Computed values

InAl2GaAs3Sb [Cm] by DFT-LDA (remark: doubtful: it includes the strain energy of another functional's geometry) → enthalpy of formation -0.30 eV per atom
NaCl-type LuS(1 1 0) surface, slab thickness = 7.5 Å by GGA-PBE (remark: doubtful: it includes the strain energy of another functional's geometry) → γ_surf 1.08 J m⁻²
CrSi2-type TaGe2(0001) surface, slab thickness = 9.0 Å by GGA-PBEsol → γ_surf 2.04 J m⁻²
PbSnS2(0 1 0) surface [Amm2], slab thickness = 4.1 Å by r²SCAN → γ_surf 0.21 J m⁻²
InGa2AlSbAs3 [Cm] by PBE+D3 (remark: doubtful: it includes the strain energy of another functional's geometry) → mixing energy relative to InGa2AlSb4 and InGa2AlAs4 in the Cm structure 18.34 meV per atom
PtPdSi2(1 0 0) surface [Pmn21], slab thickness = 5.3 Å by PET-OMat-S (machine-learned potential) → γ_surf 1.29 J m⁻²
NiPd, slab cut parallel to the (110) plane, around 8 Å thick, {100} surface in the parent cubic setting, substitutional Cu on the outermost Ni sites by r²SCAN → WF 4.80 eV
TiSiO4 [C2] by HSEsol → theoretical band gap 5.42 eV
Co4Ag3Pd [R-3m] by EAM (force field) (remark: doubtful: the cell and its end members may not have kept one structure) → mixing energy relative to CoAg and CoPd in the R-3m structure 17.11 meV per atom
CSi3 [R3m], (11-20) surface, 8.5 Å film by GGA-PBEsol → WF 4.69 eV
SrAgNiAs2 [I-4m2] by r²SCAN → electronic density of states near the Fermi level (within about 0.2 eV) 0.346 states/eV per atom
TiTaMo4 [Amm2], Hf atom occupying a Ti lattice site (Hf_Ti), sublattice concentration 1/6 by GGA-PBE → electronic density of states near the Fermi level (within about 0.4 eV) 0.710 states/eV per atom